Calculated properties

compound, symmetry, system, method, remark, ⁹¹Zr anisotropic hyperfine coupling constant b (A∥ = a + 2b) [MHz]
monoclinic O2Zr, #14, "defect pair of an O monovacancy and a substitutional Nb impurity at the Zr site (V_O–Nb_Zr), charge 0, spin 1/2, on the O site with 4 Zr at a mean 2.21 Å, about C1 symmetry, nucleus: Zr with 7 O at 2.05 to 2.27 Å, 3.57 Å from the atom with the most spin", PBEsol on HSE06 geometries, hardly checked against measurements for such a metal; the isotropic part lacks core polarization, -0.35